[r2SCAN+rVV10] a-As₈Te₃₆Se₅₆ (at.%): formation energy = 0.067 eV/atom
[DFT (r2SCAN)] Ti₅AuZn₄ (space group Pmmm): states at the Fermi level = 0.51 per eV per atom
[r2SCAN+rVV10 with HSE06 band edges] K₃Ag₃As₂ (space group R-3m), manganese substituting for silver (MnAg), growth conditions giving the lowest defect formation energy: formation energy with Fermi level in mid gap = 1.08 eV
[DFT (r2SCAN)] Ca₃Mo₂O₇ (space group Cmc2₁): Neel temperature = 93 K, magnon bandwidth = 75 meV
[r2SCAN with HSE06 band edges] alpha-NbO2 (space group I41/a), Cl on O's site, site 16f at 0.12 0.02 0.75, in the growth that favours it most (remark: further charges may be stable; The perfect crystal gains by a distortion that a defect or a carrier set off in another calculation, so it is probably unstable at 0 K, and these numbers are for the undistorted form): formation energy with Fermi level in mid gap = 1.45 eV
[DFT (r2SCAN)] Na4HgPt3O8 (space group C2/m): field gradient Vzz (Hg) = 57.5 ×10²¹ V/m², field gradient's asymmetry (Hg) = 0.17, quadrupole coupling size (Hg) = 538 MHz, highest NQR line (Hg) = 270 MHz
[DFT (r2SCAN)] V₄Cr₃Ir (space group P4/mmm): quadrupole coupling size (Ir) = 76.6 MHz, highest NQR line (Ir) = 38.3 MHz
[DFT (r2SCAN)] Mg₂HgCdS₄ (space group I-42m): field gradient Vzz (Hg) = -2.57 ×10²¹ V/m², field gradient's asymmetry (Hg) = 0.00
[hybrid DFT (HSE06)] SrCa₂BiN (space group P4/mmm), vanadium substituting for calcium: transition level above valence band (+2/+1) = 0.05 eV, transition level below conduction band (+2/+1) = 0.78 eV, transition level above valence band (+1/0) = 0.55 eV, transition level below conduction band (+1/0) = 0.27 eV
[r2SCAN + SOC] LaMn2Al2C (space group P4/mmm): magnetic anisotropy constant = -0.13 MJ/m³, magnetic anisotropy energy = -0.039 meV per magnetic atom
[DFT (r2SCAN)] Nb₆MnIn (space group Pm-3): mean spins by Hirshfeld partitioning (Mn) = 3.19 μB
[r2SCAN + SOC] NbVNi (space group Imma): orbital moments (spins along b, Nb) = 0.005 μB